AgHg2InSe2S2 (Cm); r²SCAN; formation energy per atom: -0.37 eV/atom
tantalum diantimonide (Immm); r²SCAN; formation energy per atom: 0.53 eV/atom
Zr3Ir2AgAl3 (P-62m); PET-MAD-S 1.6 (machine-learned potential); formation energy per atom: -0.78 eV/atom
Cd3PbSTe3 (P3m1); BEEF-vdW; formation energy per atom: -0.41 eV/atom
BeZnS2 (Pmc21); PET-MAD-S 1.6 (machine-learned potential); formation energy per atom: -1.13 eV/atom
Cu2InO4 (I41/a); r²SCAN; formation energy per atom: -1.10 eV/atom
Lu2SiS (R-3m); GGA-PBEsol; formation energy per atom: -1.35 eV/atom
NiZnTe (F-43m); GGA-PBEsol; formation energy per atom: -0.21 eV/atom
SnSbSe3 (R-3); SevenNet-0+D3(BJ) (machine-learned potential) (remark: doubtful: it relaxed to a cell whose proportions differ from the given one's by over 8%); formation energy per atom: -0.28 eV/atom
V2Se3Te (P-6m2); LDA (remark: doubtful: it includes the strain energy of another functional's geometry); formation energy per atom: -0.54 eV/atom
Li5PS (P4/mmm); MACE-MPA-0 (machine-learned potential); formation energy per atom: -0.93 eV/atom
PbMgSSe (C2/m); r²SCAN; formation energy per atom: -1.02 eV/atom
Ca4Sn3As5 (Cm); HSE06; formation energy per atom: -0.62 eV/atom
Cu2CdSnSeSTe2 (Cm); PET-OMat-S (machine-learned potential); formation energy per atom: -0.29 eV/atom
LiKSTe4 (I-4); LDA (remark: doubtful: it includes the strain energy of another functional's geometry); formation energy per atom: -0.14 eV/atom
AgScSnO4 (I-4); MS1; formation energy per atom: -1.79 eV/atom
Mo2SSe3 (C2/m); r²SCAN+D3(BJ); formation energy per atom: -0.83 eV/atom
Pb3MgS4 (Amm2); LDA; formation energy per atom: -0.75 eV/atom
pentalithium gallate (P2/m); HSE06; formation energy per atom: -1.95 eV/atom
CaPdRuSiGe (C2221); PET-OMat-S (machine-learned potential); formation energy per atom: -0.69 eV/atom
Hf2ZrN2 (R-3m); rev-vdW-DF2; formation energy per atom: -1.69 eV/atom
PbSn4SeTe4 (I4/mmm); r²SCAN; formation energy per atom: -0.34 eV/atom
BaTiV2O8 (C2/m); GGA-PBEsol; formation energy per atom: -2.80 eV/atom
NiAu4Ag (P4/mmm); BEEF-vdW; formation energy per atom: 0.01 eV/atom